DFT results

crystal  symmetry  method  result
Fe2IrPd  No. 47  r2SCAN meta-GGA  average QTAIM atomic volume of Fe 10.1 Å³; average QTAIM atomic volume of Ir 17.7 Å³; average QTAIM atomic volume of Pd 16.3 Å³
TiGeF6  Fm-3m  r2SCAN+U  average QTAIM atomic volume of Ti 6.5 Å³; average QTAIM atomic volume of Ge 14.2 Å³; average QTAIM atomic volume of F 16.4 Å³
Y6PdSe5  C2/m  r2SCAN meta-GGA  average QTAIM atomic volume of Y 16.0 Å³; average QTAIM atomic volume of Pd 34.8 Å³; average QTAIM atomic volume of Se 31.9 Å³
C12H22N2O2S2  No. 2  r2SCAN+rVV10  average QTAIM atomic volume of C 8.0 Å³; average QTAIM atomic volume of H 5.9 Å³; average QTAIM atomic volume of O 16.8 Å³; average QTAIM atomic volume of N 11.0 Å³; average QTAIM atomic volume of S 26.8 Å³
HfTi2Fe3  P4/mmm  r2SCAN meta-GGA  average QTAIM atomic volume of Hf 13.1 Å³; average QTAIM atomic volume of Ti 9.7 Å³; average QTAIM atomic volume of Fe 16.4 Å³
ZrPd2  No. 139  r2SCAN meta-GGA  average QTAIM atomic volume of Zr 13.1 Å³; average QTAIM atomic volume of Pd 19.2 Å³
C16H12O5S  No. 2  r2SCAN+rVV10  average QTAIM atomic volume of C 10.1 Å³; average QTAIM atomic volume of H 6.4 Å³; average QTAIM atomic volume of O 15.9 Å³; average QTAIM atomic volume of S 6.8 Å³
Fr2SeBr4Cl2  I4/mmm  r2SCAN+rVV10  average QTAIM atomic volume of Fr 40.3 Å³; average QTAIM atomic volume of Se 15.0 Å³; average QTAIM atomic volume of Br 36.1 Å³; average QTAIM atomic volume of Cl 31.6 Å³
Y3Co2  No. 65  r2SCAN meta-GGA  average QTAIM atomic volume of Y 23.2 Å³; average QTAIM atomic volume of Co 23.8 Å³
Sc12Ni6Si  No. 204  r2SCAN meta-GGA  average QTAIM atomic volume of Sc 13.8 Å³; average QTAIM atomic volume of Ni 24.0 Å³; average QTAIM atomic volume of Si 37.2 Å³
CaRhIrSn2  P4/nmm  r2SCAN meta-GGA  average QTAIM atomic volume of Ca 14.5 Å³; average QTAIM atomic volume of Rh 22.7 Å³; average QTAIM atomic volume of Ir 28.6 Å³; average QTAIM atomic volume of Sn 20.8 Å³
Ni9Al2As  No. 123  r2SCAN meta-GGA  average QTAIM atomic volume of Ni 12.0 Å³; average QTAIM atomic volume of Al 5.0 Å³; average QTAIM atomic volume of As 13.8 Å³